Computed values

According to WC, BAl$_{3}$N$_{4}$ (space group P3m1, #156) (remark: doubtful: it includes the strain energy of another functional's geometry) has an enthalpy of formation of -1.25 eV per atom.